DFT results

We ran HSE12 on the (110) surface of MoPAs [C2/m] (5.9 Å film) and found that its work function φ is 4.87 eV.

When the (100) facet of SnSc2O2 [I4/mmm] (5.3 Å film) is calculated with HSE06 hybrid DFT, the work function φ is 3.57 eV.

When a film, in (100) orientation, of InCuAu3 (about 8 Å thick (on the ordered crystal's own axes)) is calculated with vdW-DF3-opt1, the work function φ is 4.78 eV.

When the (100) facet of AlNi4Fe [C2/m] (7.6 Å film) is calculated with HSE06 hybrid DFT (remark: doubtful), the work function φ is 3.95 eV.

We ran r2SCAN+SOC on the (110) facet of Rh5Hf4Sc [P4/mmm] (6.9 Å film) and found that its work function φ is 4.11 eV.

We ran MGGAC on a film, in (001) orientation, of NiSi (nickel monosilicide) (about 8 Å thick, with Pt for the outermost Ni) and found that its work function φ is 4.96 eV.

When a (101) film of CuGa2Te4 (about 10 Å thick (on the ordered crystal's own axes), with Se for the outermost Te) is calculated with r2SCAN meta-GGA, the work function φ is 5.57 eV.

When a freestanding sheet of ordered HfSe1.25Te0.75 [Pm] (1 layer) is calculated with DFT-LDA, the work function φ is 5.21 eV.

We ran DFT (PBEsol) on a neutral Sb vacancy (3-fold site) in a sheet of ScBiSb2Se6 (20-atom cell) (remark: doubtful) and found that its work function φ is 5.81 eV.

When the (11-20) facet of MoZr2HfC4 [R3m] (8.1 Å film) is calculated with r2SCAN meta-GGA, the work function φ is 3.43 eV.

We ran BEEF-vdW on the (10-10) facet of Sn2In3PdCa3 [P-62m] (19.6 Å film) and found that its work function φ is 3.62 eV.

When a film, in (110) orientation, of InPd2Zr (about 7 Å thick, with Pb for the outermost In) is calculated with TASK, the work function φ is 3.61 eV.

We ran r2SCAN meta-GGA on the (100) facet of Ag5Pt7 [P2/m] (5.9 Å film) and found that its work function φ is 5.18 eV.

We ran vdW-DF-cx on the (110) surface of ScPdCuSn [F-43m] (9.1 Å film) and found that its work function φ is 4.22 eV.

We ran DFT-LDA on the (100) facet of Ga2Y2Mg [P4/mbm] (7.3 Å film) and found that its work function φ is 3.42 eV.

When the (010) facet of TiRb2F5 [Immm] (12.6 Å film) is calculated with DFT (PBEsol), the work function φ is 2.97 eV.

We ran HSE06 hybrid DFT on the (010) facet of AlZnCu4 [C2/m] (5.2 Å film) and found that its work function φ is 4.22 eV.

We ran r2SCAN meta-GGA on the (001) facet of Ni6PdCo2 [C2/m] (21.3 Å film) and found that its work function φ is 4.44 eV.

When Nb_Hf in a sheet of ordered Hf0.5Zr0.5STe (1 in 6) is calculated with vdW-DF2, the work function φ is 5.26 eV.

We ran DFT (PBEsol) on the (100) facet of Pt8Co [I4/mmm] (16.5 Å film) and found that its work function φ is 5.30 eV.

We ran r2SCAN meta-GGA on the (10-10) facet of Zr6CO2 [P-31m] (9.7 Å film) and found that its work function φ is 3.06 eV.

When the (10-10) facet of InTi5 [P-62m] (13.1 Å film) is calculated with HSE06 hybrid DFT, the work function φ is 3.02 eV.

We ran HISS on the (11-20) facet of CuZr4C2N [R-3m] (8.2 Å film) and found that its work function φ is 2.96 eV.

We ran r2SCAN+SOC on the (001) facet of MoZrGe [Pnma] (12.4 Å film) and found that its work function φ is 4.17 eV.